Computed values

Crystal	System	Method	Deformation energy of the surface [eV]	Interaction energy of the deformed adsorbate and surface [eV]	Nonlocal dispersion term of the adsorption energy [eV]	Zero-point energy change on adsorption [eV]	Highest harmonic wavenumber of the adsorbate [cm-1]
atomic H adsorbed on a free monolayer of h-BN	coverage 0.74 per nm²	r²SCAN+rVV10	0.00	-0.07	-0.03	0.02	227